First-principles data

BiSb5O8S (P1) by HSE06 (remark: doubtful: it includes the strain energy of another functional's geometry) => ΔE_mix vs. R-3 Bi6O8S and R-3 Sb6O8S -10.64 meV atom⁻¹